DFT results

[r2SCAN] Fe5GaGe2 in I4/mmm: log moment slope with log volume = 0.71, hydrostatic bulk modulus = 135 GPa